Computed values

Compound; Symmetry; System; Theory; Remark; Result
ZrTi3Co4Si4; I4mm, tetragonal; -; LDA; doubtful: it includes the strain energy of another functional's geometry; energy of mixing from ZrCoSi and TiCoSi in the P4/nmm structure 18.94 meV/atom
Hf3Cu2; I4/mmm, tetragonal; at 4 GPa; MACE-MPA-0 (machine-learned potential); without LO-TO splitting; top optical phonon 166 cm-1